First-principles data

reaction Ni(iPr-amd)2* + H* → Ni(iPr-amd)* + HiPr-amd* on Al-terminated Ni2Al3(10-11), HiPr-amd: N,N'-diisopropylacetamidine, iPr-amd: N,N'-diisopropylacetamidinate | r²SCAN+rVV10//rev-vdW-DF2 (remark: this method puts whole depositions too far uphill) | energy change of the surface reaction, each species adsorbed on its own: -0.71 eV
amorphous phase of GeS2, reaction S-S + HCl → S-Cl + H-S of one molecule with one S-S bond, at one typical 2.06 Å bond, attacked S bonded to 1 S and 1 Ge, leaving S bonded to 1 S and 1 Ge at 94° to the bond | r²SCAN+rVV10 (remark: this method missed its lab check on reaction energies; a learned potential made the glass) | reaction energy relative to the gas-phase molecule and the pristine glass (negative = exothermic): 0.34 eV
the reaction cyclo[C(CH2CH3)(SiH3)CHCHCHCH]* → cyclo[C(CH2CH3)(SiH2)CHCHCHCH]* + H* on Co/Si-terminated CoSi2(110) | RPBE//rev-vdW-DF2 (remark: not checked against measurements) | energy change of the surface reaction, each species adsorbed on its own: -0.46 eV
reaction Ni(tmeda)Cl2* → NiCl2* + tmeda* on Ni(111), tmeda: tetramethylethylenediamine | r²SCAN+rVV10//rev-vdW-DF2 (remark: this method puts whole depositions too far uphill; may be bound too weakly, as this method favours another spin) | energy change of the surface reaction, each species adsorbed on its own: -0.29 eV